PbNb2O6 (C2/m) was studied in GGA-PBEsol, where its bulk modulus equals 95 GPa. Within HSE, Pd2Au7 intermetallic (P-31m, #162) is found to have a bulk modulus of 153 GPa. BaAu intermetallic (P63/mmc, #194) was studied in GGA-PBEsol, where its bulk modulus equals 21 GPa. cubic MgO2 was studied in PET-OMAD-S (machine-learned potential), where its bulk modulus equals 131 GPa. Zr2PtNiGe2 (R3m) was studied in GGA-PBEsol, where its bulk modulus equals 154 GPa. CaRhAg intermetallic (Imma, #74) was studied in GGA-PBEsol, where its bulk modulus equals 102 GPa. Within MACE-MPA-0 (machine-learned potential), Ca2BiSbO6 (R-3, #148) is found to have a bulk modulus of 120 GPa. Within GGA-PBEsol, Ag5Cu (P4/mmm) is found to have a bulk modulus of 125 GPa. KNa2SbSe3S (Cm, #8) was studied in r²SCAN, where its bulk modulus equals 14 GPa. Within HSE12s, RuCu2Al intermetallic (F-43m, #216) is found to have a bulk modulus of 174 GPa. Within r²SCAN, the lutetium manganese oxide LuMn2O6 (P-31m, #162) is found to have a bulk modulus of 180 GPa. Within HSE, TaW2Ga intermetallic (P4/mmm, #123) is found to have a bulk modulus of 242 GPa. Within GGA-PBEsol, the rubidium lithium platinum oxide Rb2Li2PtO4 (C2/m, #12) is found to have a bulk modulus of 75 GPa. La3Sb2Se (P-3m1, #164) was studied in GGA-PBEsol, where its bulk modulus equals 63 GPa. Mo3Rh2Pt intermetallic (P4/mmm, #123) was studied in HSE, where its bulk modulus equals 308 GPa. the zinc silver antimonide ZnAgSb (P4/nmm, #129) was studied in HSE, where its bulk modulus equals 65 GPa.